We ran DFT-r2SCAN on VCrFe6 [Pm-3] and found that its avg. Bader vol. (V) is 10.5 Å³, its avg. Bader vol. (Cr) is 11.4 Å³ and its avg. Bader vol. (Fe) is 12.6 Å³.
We ran DFT-r2SCAN on RbCl2F7 [P-1, no. 2] and found that its avg. Bader vol. (Rb) is 26.3 Å³, its avg. Bader vol. (Cl) is 14.8 Å³ and its avg. Bader vol. (F) is 15.2 Å³.
When intermetallic Pd5Cu2Au5 [C2/m, no. 12] is calculated with DFT-r2SCAN, the avg. Bader vol. (Pd) is 15.2 Å³, the avg. Bader vol. (Cu) is 11.3 Å³ and the avg. Bader vol. (Au) is 17.4 Å³.
When ordered In0.25Ga0.75 [Cmcm, no. 63] is calculated with DFT-r2SCAN, the unscreened Drude plasma energy is 7.15 eV, the lowest principal unscreened plasma frequency is 6.78 eV, the energy of the lowest plasmon mode is 12.85 eV, the localised surface plasmon Q factor (−ε_1/ε_2) for 633 nm light is 1.6, the solar absorptance at zero transmittance is 14 % and the VLT (10 nm film) is 8 %.
We ran r²SCAN+rVV10 on the 193Ir Mössbauer resonance in Ba6IrO2 (barium iridium oxide) [C2/m, no. 12] and found that its Ir isomer shift relative to Ir metal is 3.13 mm/s.
When Ca5V3O13 [P63/m] is calculated with r²SCAN shifted to the HSE06 gap, the refractive index perpendicular to the c axis at 589 nm is 1.92 and the n_c(589 nm) is 1.90.
When Rb2Al2O(AsO4)2 [P-1] is calculated with DFT-r2SCAN, the formation energy from the elements is -2.23 eV atom⁻¹.
We ran DFT-r2SCAN on Ag2PbCuF8 [P-1] and found that its average volume per atom is 14.7 Å³ per atom.
When V4SiSe4S4 [F-43m, no. 216] is calculated with DFT-r2SCAN, the CBM effective mass is 1.20 m0.
When C14H18Cl2HgN2 [P-4b2, no. 117] is calculated with DFT-HSE06, the calculated energy gap is 4.11 eV.
We ran DFT-r2SCAN on GaPOSe3 [P1, no. 1] and found that its bulk-to-shear modulus ratio is 1.43, its longitudinal acoustic velocity is 3.41 km/s, its shear wave velocity is 2.05 km/s, its mean sound speed is 2.27 km/s, its Debye temperature θ_D is 233 K and its theoretical minimum κ_L is 0.50 W m⁻¹ K⁻¹.
When intermetallic AcIrZn [P6_3/mmc, no. 194] is calculated with DFT-r2SCAN, the wavelength of the dip in R(λ) is 440 nm and the reflectivity at the dip is 52 %.
We ran DFT-r2SCAN on YScOSe2 [P4/nmm, no. 129] and found that its electron effective mass in the ab plane is 0.28 m0.
We ran DFT-r2SCAN on Ti4InC2S [P-6m2] and found that its unscreened Drude plasma energy is 2.88 eV, its lowest principal unscreened plasma frequency is 2.02 eV, its energy of the lowest plasmon mode is 16.71 eV, its solar absorptance at zero transmittance is 48 %, its VLT (10 nm film) is 26 % and its width of the hyperbolic frequency range is 0.00 eV.
When intermetallic Sr2Zn3Al4Sn [P-4m2, no. 115] is calculated with DFT-r2SCAN, the electric field gradient V_zz at Sr is 2.64 ×10²¹ V/m², the Sr-site field-gradient asymmetry parameter is 0.62, the magnitude of C_Q(Sr) is 19.5 MHz, the position of the highest-frequency peak in the strontium NQR spectrum is 3.14 MHz, the electric field gradient V_zz at Sn is -10.4 ×10²¹ V/m² and the Sn-site field-gradient asymmetry parameter is 0.00.
When HgV2Se4 [C2/m] is calculated with DFT-HSE06, the calculated energy gap is 0.00 eV.